According to DFT (r2SCAN), a neutral missing silver atom (VAg) in In2AgNa3 (space group No. 227) (cell size N_atoms = 24) has a mean radial shift ⟨Δr⟩ of the defect's first neighbours (negative if inward) of -0.031 Å and a largest host-atom relaxation distance of 0.054 Å. At the DFT (r2SCAN) level, a neutral missing carbon atom (VC) (next to 2 Hf and 4 Zr) in Zr3HfC4 (space group No. 221) (cell size N_atoms = 32) shows a mean radial shift ⟨Δr⟩ of the defect's first neighbours (negative if inward) of 0.084 Å and a largest host-atom relaxation distance of 0.099 Å.